ordered Mg0.5Hg0.5S in P3m1 by r²SCAN -> Mg rms displacement ⟨u²⟩^(1/2) per Cartesian component at 0 K 6.1 pm, Mg rms displacement ⟨u²⟩^(1/2) per Cartesian component at 300 K 12.8 pm, S rms displacement ⟨u²⟩^(1/2) per Cartesian component at 0 K 5.5 pm, S rms displacement ⟨u²⟩^(1/2) per Cartesian component at 300 K 13.1 pm, Hg rms displacement ⟨u²⟩^(1/2) per Cartesian component at 0 K 4.8 pm, Hg rms displacement ⟨u²⟩^(1/2) per Cartesian component at 300 K 18.4 pm
Ba3SrY2Sb2O12 in R3, holes by HSE06 + spin-orbit coupling -> thermoelectric power (TEP) at 600 K with doping of 1e+18 per cubic centimetre 801 uV/K, thermoelectric power (TEP) at 600 K with doping of 1e+19 per cubic centimetre 603 uV/K, thermoelectric power (TEP) at 600 K with doping of 1e+20 per cubic centimetre 404 uV/K, thermoelectric power (TEP) at 600 K with doping of 1e+21 per cubic centimetre 205 uV/K
cesium lutetium tungsten oxide CsLuW2O8 in P2/c by r²SCAN -> low-frequency dielectric constant 15.5
strontium bismuth aluminum selenide Sr2BiAlSe5 in Cmc2_1, absolute temperature 600 K by r²SCAN+rVV10 -> a-axis phonon thermal conductivity κ_ph 1.2 W/(m·K), κ_L along b 0.48 W/(m·K), lattice thermal conductivity along [001] 0.54 W/(m·K)